ScZrRh2 [Fm-3m, No. 225] / r2SCAN / N(E) within ~0.2 eV of EF: 0.763 states/eV per atom / mean Fermi speed: 4.615 10⁵ m/s